Computed values

Calculations on the neutral point defect V_S in a sheet of tantalum disulfide (TaS2) (calculated in a cell of 36 atoms) with optB88-vdW (remark: doubtful) yield a work function of 5.16 eV.
With r²SCAN, we obtain for the (001) surface of C54 TiGe2 [Fddd] (10.9 Å film) a work function of 4.16 eV.
With GGA-PBE, we obtain for a slab model of the (0001) surface of lithium (Li) (~10 Å thick, outermost Li replaced by Sc) a work function of 3.85 eV.
Calculations on a 2D sheet of CdI2-type iron(II) bromide (1L) with LDA yield a work function of 5.45 eV.
With GGA-PBEsol, we obtain for the (110) surface of RuNiAl2 [#123] (t_film = 8.4 Å) a work function of 4.87 eV.
Calculations on a sheet of NiP2SnSe6 [C2] (2 layers) with rev-vdW-DF2 yield a work function of 5.11 eV.
With GGA-PBE, we obtain for the (100) surface of ε-Ti2N [P42/mnm] (12.4 Å film) a work function of 3.28 eV.
With GGA-PBE, we obtain for a 2D sheet of iron selenide (FeSe) (remark: doubtful) a work function of 4.40 eV.
Calculations on a 2D sheet of PtNiSe2 [#160] (2 ML) with PBE+D3(BJ) (remark: doubtful) yield a work function of 5.03 eV.
With LDA, we obtain for a slab model of the (001) surface of cobalt monosilicide (CoSi) (thickness t ≈ 9 Å) a work function of 4.84 eV.
With PW91, we obtain for the (11-20) surface of RuIr [#187] (t_film = 8.1 Å) a work function of 4.53 eV.
With GGA-PBEsol, we obtain for the (11-20) surface of ZrWC [P3m1] (6.2 Å film) a work function of 3.30 eV.
Calculations on the (001) surface of CoPtNi [#10] (t_film = 19.2 Å) with vdW-DF-cx yield a work function of 4.97 eV.
With GGA-PBE, we obtain for the (101) surface of LaMn2Si2 [#139] (t_film = 3.7 Å) a work function of 4.50 eV.
With GGA-PBEsol, we obtain for the (010) surface of MgSb2 [#11] (t_film = 4.0 Å) a work function of 4.25 eV.
In the lab, In (I4/mmm) shows a work function of 4.1 eV (approximate). With BLYP, we obtain for the (110) surface of indium (In) [#225] (t_film = 11.8 Å) a work function of 3.24 eV.